| compound | space group | theory | result |
|---|---|---|---|
| tetragonal intermetallic MnPdAl2 | P4/mmm, tetragonal | vdW-DF-cx | average DOS within approximately ±0.4 eV of the Fermi level 0.508 states/eV per atom; spin polarization ratio near the Fermi energy -22.75 %; highest spin moment of any atom 2.206 Bohr magnetons |
| Li2IrSi3 | P63/mmc | GGA-PBEsol | formation energy per atom -0.51 eV per atom |